According to r²SCAN, Hf2N2S [Immm] (temperature: 300 K) has a frequency below which heat is carried in 100 nm grains (50%) of 107 cm-1 and a frequency below which heat is carried in 100 nm grains (90%) of 482 cm-1.

At the r2SCAN+rVV10 level, Cd2As3I [C2/c] (temperature: 600 K) shows a frequency below which heat is carried in 100 nm grains (50%) of 28 cm-1 and a frequency below which heat is carried in 100 nm grains (90%) of 123 cm-1.

At the r²SCAN level, MgZnGeO4 [P4122] (temperature: 300 K) shows a frequency below which heat is carried in 100 nm grains (50%) of 97 cm-1 and a frequency below which heat is carried in 100 nm grains (90%) of 233 cm-1.

According to r²SCAN, SrLaMgRuO6 [Pc] (temperature: 600 K) has a frequency below which heat is carried in 100 nm grains (50%) of 59 cm-1 and a frequency below which heat is carried in 100 nm grains (90%) of 323 cm-1.

According to r2SCAN+rVV10, KMnBi [P4/nmm] (temperature: 300 K) has a frequency below which heat is carried in 100 nm grains (50%) of 38 cm-1 and a frequency below which heat is carried in 100 nm grains (90%) of 102 cm-1.

At the r2SCAN+rVV10 level, Fe2TaTe3 [P21/m] (temperature: 300 K) shows a frequency below which heat is carried in 100 nm grains (50%) of 38 cm-1 and a frequency below which heat is carried in 100 nm grains (90%) of 78 cm-1.

At the r2SCAN+rVV10 level, BaSr2CaTe4 [P2/m] (temperature: 300 K) shows a frequency below which heat is carried in 100 nm grains (50%) of 53 cm-1 and a frequency below which heat is carried in 100 nm grains (90%) of 93 cm-1.

At the r²SCAN level, monoclinic wolframite-type CuWO4 [P2/c] (at 300 K) shows a frequency below which heat is carried in 100 nm grains (50%) of 85 cm-1 and a frequency below which heat is carried in 100 nm grains (90%) of 341 cm-1.

At the r2SCAN+U level, Ga2VO4 [Imma] (temperature: 300 K) shows a frequency below which heat is carried in 100 nm grains (50%) of 112 cm-1 and a frequency below which heat is carried in 100 nm grains (90%) of 257 cm-1.

According to r2SCAN+rVV10, In3AsS3 [Cm] (temperature: 600 K) has a frequency below which heat is carried in 100 nm grains (50%) of 39 cm-1 and a frequency below which heat is carried in 100 nm grains (90%) of 93 cm-1.

According to r²SCAN, GdY3V4O16 [C222] (temperature: 300 K) has a frequency below which heat is carried in 100 nm grains (50%) of 78 cm-1 and a frequency below which heat is carried in 100 nm grains (90%) of 301 cm-1.

At the r²SCAN level, Ca3BCNCl2 [Pnma] (temperature: 600 K) shows a frequency below which heat is carried in 100 nm grains (50%) of 84 cm-1 and a frequency below which heat is carried in 100 nm grains (90%) of 242 cm-1.

At the r2SCAN+U level, ScSnMoO6 [P42nm] (temperature: 600 K) shows a frequency below which heat is carried in 100 nm grains (50%) of 99 cm-1 and a frequency below which heat is carried in 100 nm grains (90%) of 253 cm-1.

According to r²SCAN, InAsO4 [Pnma] (temperature: 600 K) has a frequency below which heat is carried in 100 nm grains (50%) of 62 cm-1 and a frequency below which heat is carried in 100 nm grains (90%) of 192 cm-1.

At the r2SCAN+U level, NiV3O8 [P1] (at 600 K) shows a frequency below which heat is carried in 100 nm grains (50%) of 79 cm-1 and a frequency below which heat is carried in 100 nm grains (90%) of 310 cm-1.

According to r2SCAN+U, Sr2Mn2O5 [Pbam] (at 300 K) has a frequency below which heat is carried in 100 nm grains (50%) of 97 cm-1 and a frequency below which heat is carried in 100 nm grains (90%) of 284 cm-1.

According to r²SCAN, NiGaCr4Se8 [F-43m] (temperature: 300 K) has a frequency below which heat is carried in 100 nm grains (50%) of 66 cm-1 and a frequency below which heat is carried in 100 nm grains (90%) of 131 cm-1.

According to r2SCAN+rVV10, ordered Sr0.2Ca0.8Se [C2/m] (temperature: 300 K) has a frequency below which heat is carried in 100 nm grains (50%) of 87 cm-1 and a frequency below which heat is carried in 100 nm grains (90%) of 138 cm-1.

According to r²SCAN, YIn(AsO4)2 [I-4m2] (at 300 K) has a frequency below which heat is carried in 100 nm grains (50%) of 82 cm-1 and a frequency below which heat is carried in 100 nm grains (90%) of 242 cm-1.

At the r2SCAN+rVV10 level, SnSe2 [Fd-3m] (at 300 K) shows a frequency below which heat is carried in 100 nm grains (50%) of 45 cm-1 and a frequency below which heat is carried in 100 nm grains (90%) of 139 cm-1.

According to r2SCAN+U, Ba2Mn(BO3)2 [R-3m] (temperature: 300 K) has a frequency below which heat is carried in 100 nm grains (50%) of 94 cm-1 and a frequency below which heat is carried in 100 nm grains (90%) of 254 cm-1.

At the r²SCAN level, NbO2 [C2] (at 300 K) shows a frequency below which heat is carried in 100 nm grains (50%) of 88 cm-1 and a frequency below which heat is carried in 100 nm grains (90%) of 243 cm-1.

At the r²SCAN level, CuMg2V2O8 [P21/c] (temperature: 600 K) shows a frequency below which heat is carried in 100 nm grains (50%) of 83 cm-1 and a frequency below which heat is carried in 100 nm grains (90%) of 287 cm-1.

According to r2SCAN+rVV10, Ba4TeSeI2 [P2/m] (temperature: 300 K) has a frequency below which heat is carried in 100 nm grains (50%) of 49 cm-1 and a frequency below which heat is carried in 100 nm grains (90%) of 79 cm-1.

According to r2SCAN+rVV10, Ba6Te3Se2S [C2/m] (temperature: 300 K) has a frequency below which heat is carried in 100 nm grains (50%) of 48 cm-1 and a frequency below which heat is carried in 100 nm grains (90%) of 86 cm-1.

At the r2SCAN+U level, NiGa2GeO6 [C2/c] (temperature: 600 K) shows a frequency below which heat is carried in 100 nm grains (50%) of 90 cm-1 and a frequency below which heat is carried in 100 nm grains (90%) of 232 cm-1.

According to r²SCAN, HfAuAl [F-43m] (temperature: 600 K) has a frequency below which heat is carried in 100 nm grains (50%) of 70 cm-1 and a frequency below which heat is carried in 100 nm grains (90%) of 120 cm-1.

According to r²SCAN, Th2PON [P3m1] (temperature: 600 K) has a frequency below which heat is carried in 100 nm grains (50%) of 76 cm-1 and a frequency below which heat is carried in 100 nm grains (90%) of 154 cm-1.

At the r²SCAN level, NaBC4O8 [Cmcm] (temperature: 300 K) shows a frequency below which heat is carried in 100 nm grains (50%) of 56 cm-1 and a frequency below which heat is carried in 100 nm grains (90%) of 124 cm-1.

At the r2SCAN+U level, FeScIn2O6 [R3] (temperature: 300 K) shows a frequency below which heat is carried in 100 nm grains (50%) of 91 cm-1 and a frequency below which heat is carried in 100 nm grains (90%) of 226 cm-1.

According to r²SCAN, CuIn5S8 [C2] (temperature: 600 K) has a frequency below which heat is carried in 100 nm grains (50%) of 38 cm-1 and a frequency below which heat is carried in 100 nm grains (90%) of 67 cm-1.

At the r2SCAN+U level, CaMnRuO6 [P312] (temperature: 600 K) shows a frequency below which heat is carried in 100 nm grains (50%) of 84 cm-1 and a frequency below which heat is carried in 100 nm grains (90%) of 226 cm-1.